Q: What does r2SCAN give for orthorhombic AgRhGeS4 [Imma, orthorhombic]?
A: The hole effective mass along the b axis is 0.39 m_e, the effective mass of holes in the c direction is 1.4 m_e and the effective mass of holes in the a direction is 2.9 m_e.